Computed values

Formula & System & Functional & Remark & Result \\
\hline
OH-terminated m-HfO$_2$($\bar{1}$11) (terminal OH: 2.3 nm⁻², bridging OH: 2.3 nm⁻²) & C atom (in C3H8HfN; bonded to 3 H and N) of the adsorbed product of the step O-H* + (O)2Hf(NEtMe)2* → (O)3Hf(NEtMe)* + HNEtMe (earlier: Hf(NEtMe)4 binds at O-H and loses NEtMe as HNEtMe, then the grafted group loses NEtMe as HNEtMe to another O-H), coverage 0.76 per nm² & HSE06 ΔSCF on r2SCAN+rVV10 geometries & not checked against measurements; the product may have lower forms & ΔBE(C 1s) relative to C bonded to 3 H and 1 N in Hf(NEtMe)4(g) 0.07 eV \\
bare Si(100), with buckled dimers (p(2×2)) & C atom (bonded to 3 H and B; one of 3 alike) of intact adsorbed BMe3, coverage 0.85 per nm² & r2SCAN ΔSCF on r2SCAN+rVV10 geometries & not checked against measurements; at best metastable, as a reacted form is lower & core-level C 1s binding-energy shift (relative to C bonded to 3 H and B in gaseous BMe3) -2.26 eV; initial-state part of the C 1s shift (relative to C bonded to 3 H and B in gaseous BMe3) -0.27 eV; final-state (screening) part of the C 1s shift (relative to C bonded to 3 H and B in gaseous BMe3) -1.99 eV \\
(101) surface of α-cristobalite SiO$_2$ with a single-silanol density of 4.9 nm⁻² & C atom (in C6H18N3Sn; bonded to 3 H and N; one of 6 alike) of the adsorbed product of the step O-H* + Sn(NMe2)4 → O-Sn(NMe2)3* + HNMe2, coverage 0.61 per nm² & r2SCAN ΔSCF on r2SCAN+rVV10 geometries & not checked against measurements; the product may have lower forms & C 1s core-electron binding energy shift (ΔCEBE) relative to C attached to 3 H and one N in gaseous Sn(N(CH3)2)4 0.44 eV; initial-state shift ΔE$_{init}$(C 1s) relative to C bonded to 3 H and N in a free Sn(NMe2)4 molecule 1.15 eV; final-state (screening) part of the C 1s shift (relative to C bonded to 3 H and N in gaseous Sn(NMe2)4) -0.71 eV \\
bare β-Ga2O3(010) & C atom (in C5HF6O2; bonded to H and 2 C, and to Ga of the surface) of reacted hexafluoroacetylacetone (enol) (split into C5HF6O2 (on Ga and O) and H (on O)), coverage 0.73 per nm² & PBEsol ΔSCF on r2SCAN+rVV10 geometries & not checked against measurements; the surface is metastable, as it has a lower form; other products may be lower & C 1s core-level shift relative to C bonded to H and 2 C in gas-phase Hhfac -1.30 eV \\